{"compound": "the reaction MoOCl* → MoO* + Cl* on Si-terminated Mo5Si3(110)", "method": "RPBE//rev-vdW-DF2", "remark": "this method puts whole depositions too far uphill", "ΔE_rxn (species adsorbed separately) [eV]": -0.26}
{"compound": "Mo (110), bare", "system": "reaction Mo(C6H6)2 → C12H11Mo* + H* (by C-H scission), 1.12 nm² cell", "method": "rev-vdW-DF2//r2SCAN+rVV10", "remark": "not checked against measurements; a structure isn't fully relaxed", "ΔE, separated reactants → adsorbed products, annealed surface [eV]": -3.96}